Calculated properties

- Cs2K2NaReO6 (C2/m): r2SCAN meta-GGA me* at 3° from [101] 0.70 m_e, electron effective mass along b 2.0 m_e, effective electron mass m*e (∥ [10−1]) 3.6 m_e
- orthorhombic Ag₅Pt (Cmmm): r2SCAN meta-GGA worst-axis ρ0λ 13.8 ×10⁻¹⁶ Ω m²
- orthorhombic InBaSb (Pnma): r2SCAN+rVV10 elastic constant C44 14.5 GPa, elastic constant C55 18.0 GPa, elastic constant C66 28.6 GPa
- tetragonal Au₃Cu (I4/mmm): r2SCAN meta-GGA average QTAIM atomic volume of Cu 11.4 Å3, average QTAIM atomic volume of Au 17.7 Å3
- rhombohedral YLa (R-3m): r2SCAN meta-GGA (remark: metallic, and in good metals electrons carry most of the heat) Pugh ratio (K/G) 1.51, longitudinal wave speed cL 3.30 km/s, transverse wave speed cT 1.96 km/s, Debye sound velocity vD 2.17 km/s, θD 198 K, minimum lattice thermal conductivity 0.38 W/mK
- orthorhombic YTeS (Immm): r2SCAN+rVV10 mean atomic volume 26 Å³ per atom
- tetragonal MgCaSr₂ (P4mm): r2SCAN meta-GGA average QTAIM atomic volume of Sr 38.7 Å3, average QTAIM atomic volume of Ca 35.8 Å3, average QTAIM atomic volume of Mg 61.3 Å3
- YCuZn (Pnma): r2SCAN meta-GGA optical dielectric constant (real part, 633 nm) -10, optical dielectric constant (imaginary part, 633 nm) 13